Simulation summary

Compound & Space group & Case & Method & Result & experimental value \\
\hline
Ba4Ir2O9 & P-3m1 & - & r2SCAN & calculated density 7.50 g/cm^3; energy relative to competing phases 25 meV/atom; cohesive energy 5.27 eV per atom; density of states at the Fermi level 0.17 per eV per atom & - \\
Tl2TiO3 & Pnma & - & r2SCAN & calculated density 7.22 g/cm^3; energy relative to competing phases -49 meV/atom; cohesive energy 4.97 eV per atom & - \\
Ti2Ta3B6 & Amm2 & - & r2SCAN & calculated density 10.24 g/cm^3; energy relative to competing phases 7 meV/atom; cohesive energy 7.36 eV per atom; density of states at the Fermi level 0.19 per eV per atom & - \\
Mg2CdZn2S5 & I-4m2 & - & r2SCAN & calculated density 3.44 g/cm^3; energy relative to competing phases 25 meV/atom; cohesive energy 3.41 eV per atom & - \\
Ag2CdSnSe4 & Pm & - & r²SCAN+rVV10 & calculated density 5.72 g/cm^3; energy relative to competing phases 65 meV/atom; cohesive energy 3.07 eV per atom; density of states at the Fermi level 0.05 per eV per atom & Ag2CdSnSe4 (orthorhombic, Cmc21): density 5.821 g/cm³ (calculated from X-ray lattice parameters) \\
In3Al & R-3m & - & r2SCAN & calculated density 6.44 g/cm^3; cohesive energy 2.58 eV per atom; density of states at the Fermi level 0.45 per eV per atom & - \\
La3Co & Pnma & - & PBEsol & calculated density 7.17 g/cm^3; energy relative to competing phases 1 meV/atom; density of states at the Fermi level 1.24 per eV per atom & - \\
hcp Tc & P63/mmc & - & r2SCAN & calculated density 11.45 g/cm^3; energy relative to competing phases 0 meV/atom; cohesive energy 6.26 eV per atom; density of states at the Fermi level 0.90 per eV per atom & density 11.487 g/cm³ (293 K, x-ray data), cohesive energy 649 kJ/mol (hcp, heat of atomization at 298 K) \\
Sr2CdTeO6 & P21/c & - & r2SCAN & calculated density 6.16 g/cm^3; energy relative to competing phases -31 meV/atom; cohesive energy 4.57 eV per atom & - \\
Ti3P-type Ta3Si & - & - & r²SCAN+rVV10 & calculated density 14.23 g/cm^3; energy relative to competing phases -20 meV/atom; cohesive energy 7.95 eV per atom; density of states at the Fermi level 0.50 per eV per atom & density 14.11 g/cm³ (PTi3 type) \\
La4Ag3Ga & C2/m & NSP calculation & r2SCAN & calculated density 6.87 g/cm^3; cohesive energy 3.74 eV per atom; density of states at the Fermi level 0.936 per eV per atom & - \\
ZnTi4N3 & P63/mcm & - & r2SCAN & calculated density 5.53 g/cm^3; energy relative to competing phases 26 meV/atom; cohesive energy 5.86 eV per atom; density of states at the Fermi level 0.51 per eV per atom & - \\
SrMg6Zn2 & P4/mmm & - & r²SCAN+rVV10 & calculated density 2.90 g/cm^3; energy relative to competing phases 3 meV/atom; cohesive energy 1.90 eV per atom; density of states at the Fermi level 0.45 per eV per atom & - \\
LiGeSbTe3 & P1 & - & r²SCAN+rVV10 & calculated density 5.73 g/cm^3; energy relative to competing phases 24 meV/atom; cohesive energy 3.01 eV per atom & - \\
ferroelectric lithium niobate & R3c & - & r2SCAN & calculated density 4.64 g/cm^3; energy relative to competing phases -27 meV/atom; cohesive energy 6.10 eV per atom & density 4.63 g/cm³ (single crystal) \\
Cu5V2O10 & P-1 & - & r²SCAN+U+rVV10 & calculated density 4.80 g/cm^3; energy relative to competing phases 32 meV/atom & Cu5V2O10 (stoiberite, P21/c): density 5 g/cm³ \\
Sr7NiTi6Ir2O24 & P1 & - & HSE06 & calculated density 6.04 g/cm^3; energy relative to competing phases 48 meV/atom & - \\
diamond cubic tin & - & - & r²SCAN+rVV10 & calculated density 5.66 g/cm^3; cohesive energy 3.47 eV per atom; density of states at the Fermi level 0.013 per eV per atom & density 5.77 g/cm³ (α (gray tin, diamond cubic)), cohesive energy 3.14 eV per atom (listed as covalent solid) \\
SrTl & Pm-3m & - & r²SCAN+rVV10 & calculated density 7.40 g/cm^3; cohesive energy 2.68 eV per atom & - \\
Mg2Zr & I4/mmm & - & r2SCAN & calculated density 3.48 g/cm^3; energy relative to competing phases 13 meV/atom; density of states at the Fermi level 0.35 per eV per atom & - \\
Ba2Mg2P3 & C2/m & - & r²SCAN+rVV10 & calculated density 3.74 g/cm^3; energy relative to competing phases 11 meV/atom; cohesive energy 3.83 eV per atom & - \\
La2InBi4 & P-4m2 & - & r²SCAN+rVV10 & calculated density 8.91 g/cm^3; energy relative to competing phases 14 meV/atom; cohesive energy 3.79 eV per atom; density of states at the Fermi level 0.26 per eV per atom & - \\
Zr6Nb6C11 & C2/m & - & r2SCAN & calculated density 7.08 g/cm^3; energy relative to competing phases 23 meV/atom; cohesive energy 7.65 eV per atom; density of states at the Fermi level 0.27 per eV per atom & - \\
BaAg2Mn(AsO4)2 & P-3 & - & r²SCAN+rVV10 & calculated density 5.94 g/cm^3; energy relative to competing phases 80 meV/atom; cohesive energy 4.56 eV per atom & - \\